Calculated properties

Ir(111) slab with a p(2×2) array of O adatoms in threefold fcc positions (¼ monolayer), Mo atom (bonded to O and 4 Cl, and to O of the surface) of intact adsorbed MoOCl4, surface coverage 0.98 nm⁻² by RPBE ΔSCF on r2SCAN+rVV10 geometries (remark: not checked against measurements; at best metastable, as a reacted form is lower; less sure for a transition metal in a compound) -> work-function-corrected Mo 3d5/2 binding-energy shift (φ of the adsorbate-free surface added) relative to Mo coordinated by O and 4 Cl in the free MoOCl$_{4}$ molecule -4.42 eV